Simulation summary

* Nb$_2$Mn$_4$Al$_3$C$_3$ (niobium manganese aluminum carbide) (Cmcm, No. 63): DFT (r2SCAN) formation energy -0.3 eV per atom
* BaGdO (P4/nmm): DFT (r2SCAN) formation energy -2.0 eV per atom
* ZnGa$_2$As$_2$ (zinc gallium arsenide) (Pm, No. 6): r2SCAN+rVV10 formation energy -0.3 eV per atom
* barium indate (I422, No. 97): r2SCANh formation energy -2.2 eV per atom
* AgPtSe$_2$ (silver platinum selenide) (P$\bar{1}$, No. 2): r2SCAN+rVV10 formation energy -0.2 eV per atom
* Pd$_2$O(SO$_4$) (P2/m, No. 10): r2SCAN+rVV10 formation energy -1.0 eV per atom
* Fe-Zn-Ga compound Fe$_6$ZnGa$_2$ (Fmmm, No. 69): DFT (r2SCAN) formation energy -0.1 eV per atom
* V-In-Sn compound V$_3$In$_2$Sn$_5$ (C2/m, No. 12): DFT (r2SCAN) formation energy 0.0 eV per atom
* molybdenum(V) sulfide (P1, No. 1): r2SCAN+rVV10 formation energy -0.8 eV per atom
* Sc$_3$AlO$_6$ (scandium aluminum oxide) (R$\bar{3}$, No. 148): DFT (r2SCAN) formation energy -3.7 eV per atom
* Sr2Ni2CoFeN4 (P-1): DFT (r2SCAN) formation energy -0.4 eV per atom
* TlNiInI$_6$ (thallium nickel indium iodide) (C2/c, No. 15): r2SCAN+U formation energy -0.5 eV per atom
* W$_3$SiN$_6$ (P2$_1$, No. 4): DFT (r2SCAN) formation energy -0.7 eV per atom
* CaIrO$_3$F (P6$_3$/mmc, No. 194): DFT (r2SCAN) formation energy -1.8 eV per atom
* Ba2HfNbTe6 (P-1): r2SCAN+rVV10 formation energy -1.3 eV per atom
* Na$_2$CdZrO$_4$ (sodium cadmium zirconium oxide) (P2/c, No. 13): hybrid DFT (HSE06) formation energy -2.2 eV per atom